Q: What does r²SCAN give for Ag2In2Se3S [Pm] (+2% uniaxial strain along [010], other dimensions held)?
A: The density of states within about 0.2 eV of the Fermi level is 0.040 states/eV per atom, the energy relative to the unstrained cell is 2.417 meV/atom and the uniaxial stress, positive in tension is 1.405 GPa.

Q: What does LDA give for VNi [P21/m]?
A: The density of states within about 0.2 eV of the Fermi level is 1.194 states/eV per atom and the mean Fermi velocity is 2.583 10⁵ m/s.

Q: What does LDA give for ZrSi2Ge [I4/mmm]?
A: The density of states within about 0.2 eV of the Fermi level is 0.507 states/eV per atom and the mean Fermi velocity is 5.607 10⁵ m/s.

Task: estimate the r²SCAN+SOC result for LiAgZnIn [F-43m] (using the PdAgZnIn cell parameters).
Answer: density of states within about 0.2 eV of the Fermi level 0.234 states/eV per atom and mean Fermi velocity 12.99 10⁵ m/s

Q: What does PBEsol+SOC give for Hf5Co3 [P4/mmm]?
A: The density of states within about 0.2 eV of the Fermi level is 0.912 states/eV per atom, the largest spin moment on one atom is 0.714 μB and the largest orbital moment on one atom, in size is 0.053 μB.

Q: What does SOGGA give for Hf4PtRh [P4/mmm]?
A: The density of states within about 0.2 eV of the Fermi level is 0.670 states/eV per atom.

Task: estimate the LDA result for Sr2Au [I4/mmm] (remark: doubtful).
Answer: density of states within about 0.2 eV of the Fermi level 0.805 states/eV per atom

Task: estimate the LDA result for Ca2AuMg [P4/mmm] (on the lattice of Ca2AuAg).
Answer: density of states within about 0.2 eV of the Fermi level 0.729 states/eV per atom and mean Fermi velocity 4.913 10⁵ m/s